Simulation summary

formula  space group  functional  average Si-site bond length (6 nearest neighbors) [angstrom]
Te2SiO6  P21/c  DFT-PBEsol  1.793